Fr2KTl3Cl6 (Amm2, No. 38) by PET-MAD-S 1.6 (machine-learned potential) → lowest optical phonon at the zone centre (negative if imaginary) -42.54 cm⁻¹
La6BiAsO12 (R-3, No. 148) by r2SCAN → volume 17.3 Å³ per atom
PdAgO2 (Pmmm, No. 47), +1% biaxial strain in the (001) plane by MACE-MPA-0 (machine-learned potential) → lowest optical phonon at the zone centre (negative if imaginary) 100.7 cm⁻¹
V2PdSi2 (Immm, No. 71) by PBEsol (remark: without LO-TO splitting) → top optical phonon 520 cm⁻¹